| formula | space group | case | functional | V/N [Å3/atom] |
|---|---|---|---|---|
| LaSbAs | P-6m2 | - | optB88-vdW | 28.3 |
| In4Al2AsPSb4 | C2 | at 3 GPa | SevenNet-l3i5 (machine-learned potential) | 29.5 |
| Au6LiAg | #65 | - | r²SCAN+SOC | 16.8 |
| HfTaGaC | #164 | ε_biax = -0.5% in the (11-20) plane | DFT-r2SCAN | 15.0 |
| B6SbP5 | #157 | - | DFT-r2SCAN | 12.6 |
| Sc2Te | #139 | - | DFT (LDA) | 21.2 |
| ordered MgBr0.5I1.5 | #6 | [010] axis strained uniaxially by +1.5% | r²SCAN+D3(BJ) | 32.9 |
| Ga3BP4 | P-4m2 | +0.75% biaxial strain in the (001) plane | DFT-PBEsol | 17.9 |